Computed values

- tetragonal NbWO5 in I4mm: r²SCAN density of states within about 0.2 eV of the Fermi energy 0.269 states/eV per atom
- orthorhombic TaRuAlCo in Pmmm, fixed TaRuIrCo cell: LDA (VWN) density of states within about 0.2 eV of the Fermi energy 0.918 states/eV per atom, avg. Fermi velocity vF 3.051 10⁵ m/s, highest spin magnetic moment among all atomic sites 0.000 Bohr magnetons
- orthorhombic Ag3AuCu2Sn2 in Amm2, (001) in-plane biaxial strain of -2.25%, no out-of-plane cell relaxation: rSCAN density of states within about 0.2 eV of the Fermi energy 0.246 states/eV per atom, average in-plane stress (tensile positive) -5.428 GPa
- rhombohedral Mn2CoNiSb2 in R3m: GGA-PBE (remark: doubtful: the average over energy may be far from the value at the Fermi level itself, and can even change the other way) density of states within about 0.2 eV of the Fermi energy 0.405 states/eV per atom, spin polarisation in the vicinity of the Fermi level 83.63 %
- Hg in P6/mmm, +0.8% uniaxial strain along [0001]: r²SCAN+D3(BJ) (remark: doubtful) density of states within about 0.2 eV of the Fermi energy 0.153 states/eV per atom
- rock salt SmO: DFT-LDA density of states within about 0.2 eV of the Fermi energy 3.965 states/eV per atom, avg. Fermi velocity vF 0.644 10⁵ m/s, spin polarisation in the vicinity of the Fermi level 95.39 %, highest spin magnetic moment among all atomic sites 5.581 Bohr magnetons
- tetragonal bismuth (Bi) in P4/nmm, at a pressure of 3 GPa: r²SCAN density of states within about 0.2 eV of the Fermi energy 0.532 states/eV per atom, avg. Fermi velocity vF 14.31 10⁵ m/s
- orthorhombic Mo2GeSi3 in Amm2: PW91 (remark: doubtful) density of states within about 0.2 eV of the Fermi energy 0.103 states/eV per atom
- AgCu2Ge in Pm, -4.5% uniaxial strain along [010]: LAK density of states within about 0.2 eV of the Fermi energy 0.245 states/eV per atom
- Ni4GeSi in P-6m2: r²SCAN density of states within about 0.2 eV of the Fermi energy 0.567 states/eV per atom
- rhombohedral Ag2Bi2PNCl2 in R3m, at a pressure of 1.5 GPa: DFT-LDA density of states within about 0.2 eV of the Fermi energy 0.400 states/eV per atom
- tetragonal copper gallium sulfide (CuGaS2) in P4/mmm: r²SCAN+rVV10 density of states within about 0.2 eV of the Fermi energy 0.362 states/eV per atom, avg. Fermi velocity vF 6.961 10⁵ m/s
- orthorhombic ZrSnS4 in Cmmm: LDA (VWN) density of states within about 0.2 eV of the Fermi energy 0.098 states/eV per atom
- GeSi5C2 in R3m, +2% biaxial strain in the (0001) plane: DFT-LDA density of states within about 0.2 eV of the Fermi energy 0.206 states/eV per atom
- BiFeO3 in Pm-3m: revPBE density of states within about 0.2 eV of the Fermi energy 0.473 states/eV per atom, spin polarisation in the vicinity of the Fermi level -51.02 %, highest spin magnetic moment among all atomic sites 3.110 Bohr magnetons, total energy with respect to the Pnma structure 111.1 meV per atom [experimental value: BiFeO3 (perovskite, R3c): ordered moment 3.7 μB (for Fe, neutron diffraction)]
- B2 cobalt aluminide: DFT-LDA density of states within about 0.2 eV of the Fermi energy 0.384 states/eV per atom, avg. Fermi velocity vF 3.059 10⁵ m/s, orientationally averaged unscreened plasma frequency 4.168 eV, ρ × λ (directional average) 16.40 10⁻¹⁶ Ω m²